Calculated properties

MeOH adsorbed on bare monoclinic HfO2(-111), coverage 0.76 per nm², intact by RPBE-D3//r2SCAN+rVV10 => binding energy to the surface (negative if bound) -1.17 eV
AlMe3 adsorbed on β-Si3N4(0001) with 6.0 Cl and 6.0 NH per nm², coverage 0.67 per nm², reacted: split into AlC2H6Cl (with Cl from the surface, unbound) and CH3 (on Si), 1 Al-C bond opened by HSE06-D3//r2SCAN+rVV10 (remark: not checked against measurements; counts from the monomer, though the vapour can be largely dimers; other products may be lower) => energy of reactive adsorption from the gas phase, negative for exothermic adsorption -1.35 eV
decomposition of adsorbed SiClCH3 to adsorbed CH3 and adsorbed SiCl on Ni/Si-terminated NiSi(111) by rev-vdW-DF2 (remark: this method missed its lab check) => energy barrier for the surface reaction from the adsorbed initial state 1.06 eV
hydroxylated α-cristobalite SiO<sub>2</sub>(101) (4.9 OH/nm², single silanols), etch step (*O)2SiF2 + FNO(g) → (*O)SiF3 + *ONO (FNO breaking the Si-O back bond; once the site has reacted with 1 HF), cell area 1.63 nm² by transition-state theory on HSE06-D3(BJ)//r2SCAN+rVV10 (remark: r2SCAN+rVV10 missed its lab check on barriers; a lower path may exist) => log10 of the reaction rate per free site in s⁻¹ from the gas phase at 1 Torr and 25 °C -5.0, log10 of the reaction rate per free site in s⁻¹ from the gas phase at 1 Torr and 250 °C -2.3, log10 of the reaction rate per free site in s⁻¹ from the gas phase at 1 Torr and 600 °C -0.7, log10(k/s⁻¹) for barrier crossing from the adsorbed state at 25 °C -0.6, log10(k/s⁻¹) for barrier crossing from the adsorbed state at 250 °C 4.6, log10(k/s⁻¹) for barrier crossing from the adsorbed state at 600 °C 7.3
metathesis reaction Al(CH<sub>3</sub>)<sub>2</sub>Cl + Zn(C<sub>2</sub>H<sub>5</sub>)<sub>2</sub> → Al(C<sub>2</sub>H<sub>5</sub>)(CH<sub>3</sub>)Cl + Zn(C<sub>2</sub>H<sub>5</sub>)(CH<sub>3</sub>) in the gas phase by collision-limit rate theory on ωB97M-V//ωB97X-D3(BJ) (remark: not checked against measurements; no saddle was found, and the real rate may be far lower) => decadic logarithm of an upper limit on the reaction rate constant in cm³ per molecule per second at 100 °C in the high-pressure limit -9.6, decadic logarithm of an upper limit on the reaction rate constant in cm³ per molecule per second at 200 °C in the high-pressure limit -9.6, decadic logarithm of an upper limit on the reaction rate constant in cm³ per molecule per second at 300 °C in the high-pressure limit -9.5, decadic logarithm of an upper limit on the reaction rate constant in cm³ per molecule per second at 400 °C in the high-pressure limit -9.5
amorphous form of InGaZnO<sub>4</sub>, In atom (bonded to 5 O at 2.06 to 2.22 Å), no defects, quench #2 by r2SCAN with semicore states (remark: such values missed their lab check, which had only other elements; a learned potential made the glass) => ¹¹⁵In quadrupolar coupling constant C_Q -178 MHz
isolated system of one neutral cobalt atom and one neutral barium atom, classical trajectories on the repulsive branch of the lowest potential curve found, Co impinging on stationary Ba, laboratory impact energy by scalar-relativistic r2SCAN (remark: not checked against measurements) => nuclear stopping power per unit atomic number density at 143 eV 246 eV Å², nuclear stopping power per unit atomic number density at 429 eV 486 eV Å², nuclear stopping power per unit atomic number density at 1429 eV 923 eV Å², nuclear stopping power per unit atomic number density at 4287 eV 1470 eV Å²
AlMe3 adsorbed on a free monolayer of MoS2, non-dissociative adsorption, θ = 0.72 nm⁻² by r2SCAN+rVV10 => min. d(Al–S), adsorbate Al to surface S 2.80 Å
amorphous oxide with a metal composition of In:Ga:Zn = 2:3:1, In atom (bonded to 5 O; 3.70 Å from the defect) at interstitial H (charge +1; as a hydroxyl; nearest metals Ga at 2.4 Å, Ga at 2.5 Å, Ga at 2.8 Å, Ga at 2.8 Å and In at 3.2 Å) by r²SCAN (remark: such values missed their lab check, which had only other elements; a learned potential made the glass) => ¹¹⁵In quadrupolar coupling constant C_Q -105 MHz, asymmetry parameter η of the electric field gradient tensor 0.69
amorphous oxide with a metal composition of In:Ga:Zn = 3:2:1, O atom (bonded to 3 In; 3.96 Å from the defect) at interstitial H (charge +1; as a hydroxyl; nearest metals In at 2.5 Å, In at 2.7 Å, In at 2.7 Å, In at 2.9 Å and Ga at 2.9 Å) by LAK on r2SCAN geometries (remark: such values missed their lab check; a learned potential made the glass) => ¹⁷O C_Q 3.40 MHz
W_2 cluster on the clean GaN(10-10) surface by r2SCAN+rVV10 (remark: this method missed its lab check; reactions weren't searched for, so a lower one may exist) => energy difference E(surface bonds broken) − E(lowest intact form) -0.24 eV
SnH(NH<sub>2</sub>)<sub>2</sub>⁻ formation by electron attachment to gas-phase SnH<sub>2</sub>(NH<sub>2</sub>)<sub>2</sub> with loss of a neutral hydrogen atom by r2SCAN-D4//ωB97X-D3(BJ) (remark: not checked against measurements) => thermochemical threshold E<sub>th</sub>(0 K) 1.11 eV